TiNb₂Ru₆Al₃ in #139, neutral ruthenium antisite on the niobium site, 24-atom cell, from the pure elements
functional: SevenNet-0 (machine-learned potential)
defect formation energy: 1.85 eV

ordered In₀.₈₇₅Ga₀.₁₂₅P₀.₆₂₅As₀.₃₇₅ in #156, neutral missing phosphorus atom (site 2 of 5), 48-atom cell, from the pure elements
functional: HSE06
remark: doubtful: it includes the strain energy of another functional's geometry
defect formation energy: 3.06 eV

Cd6Se5Te in Pmm2, neutral F interstitial, 24-atom cell, from the pure elements
functional: SevenNet-l3i5 (machine-learned potential)
defect formation energy: -2.28 eV

GeSi13C2 in Cm, neutral Si vacancy (site 8 of 10), 32-atom cell, from the pure elements
functional: optB88-vdW
remark: doubtful: it includes the strain energy of another functional's geometry
defect formation energy: 1.61 eV

Li₂ThTl₂S₄ in #12, neutral lithium antisite on the thorium site, 36-atom cell, from the pure elements
functional: r²SCAN
defect formation energy: 7.91 eV

RhPt₂Ga₂ in #164, neutral rhodium antisite on the gallium site, 45-atom cell, from the pure elements
functional: PET-OMat-S (machine-learned potential)
defect formation energy: 2.84 eV

Sr5Ag2In in Fmmm, neutral Sr vacancy (4-fold site), 32-atom cell, from the pure elements
functional: HSE06
remark: doubtful: it includes the strain energy of another functional's geometry
defect formation energy: 0.74 eV

PbSn₄S₅ in #79, neutral missing sulfur atom (next to 1 Pb and 5 Sn), 30-atom cell, from the pure elements
functional: revTPSS
remark: doubtful: it includes the strain energy of another functional's geometry
defect formation energy: 2.00 eV

Mg₂Sc₆N in #225, neutral missing nitrogen atom, 36-atom cell, from the pure elements
functional: SevenNet-0 (machine-learned potential)
defect formation energy: 4.01 eV

BaSbGaS₄ in #11, neutral missing sulfur atom (site 3 of 3), 28-atom cell, from the pure elements
functional: HSE06
remark: doubtful: it includes the strain energy of another functional's geometry
defect formation energy: 1.51 eV

YbMgGe in #62, neutral missing germanium atom, 24-atom cell, from the pure elements
functional: PET-OMat-S (machine-learned potential)
remark: doubtful: it relaxed to a cell whose proportions differ from the given one's by over 8%
defect formation energy: 2.48 eV

Ge₆SiC in #160, neutral missing germanium atom (site 1 of 6), 32-atom cell, from the pure elements
functional: LDA
remark: doubtful: it includes the strain energy of another functional's geometry
defect formation energy: 2.18 eV

cubic RbMgCl₃, neutral magnesium self-interstitial, 40-atom cell, from the pure elements
functional: HSE06
defect formation energy: 4.05 eV

Mg₂Y₃Sc in #123, neutral missing yttrium atom (next to 8 Mg and 6 Y), 54-atom cell, from the pure elements
functional: SevenNet-0 (machine-learned potential)
defect formation energy: 1.16 eV

ordered Sb₂S₀.₅Se₀.₅Te₂, neutral missing antimony atom (site 2 of 4) in a sheet, 20-atom cell, from the pure elements
functional: PET-OMat-S (machine-learned potential)
defect formation energy: 1.63 eV

Hf₄Mn in #87, neutral hafnium antisite on the manganese site, 25-atom cell, Hf-rich
functional: MS0
remark: doubtful: it includes the strain energy of another functional's geometry
defect formation energy: 1.19 eV